adsorbate-free W (110) facet, surface W atom (bonded to H and 10 W, and to Cl of the adsorbate; level with the adsorbate-free surface's top heavy atom) beside reacted HCl (split into Cl (on W) and H (on W)), coverage 0.88 per nm² / r²SCAN+rVV10 (remark: other products may be lower) / bond length W-H 2.03 Å / shortest bond length W-W 2.71 Å / longest bond length W-W 3.18 Å / bond length W-Cl (to the adsorbate) 2.59 Å